Mg2YSbO6 in R-3, #148 / SevenNet-l3i5 (machine-learned potential) (remark: without LO-TO splitting) / highest zone-center phonon: 662 cm-1
Cu2Te2Se in R-3m, #166 / HSE06 (remark: without LO-TO splitting) / highest zone-center phonon: 173 cm-1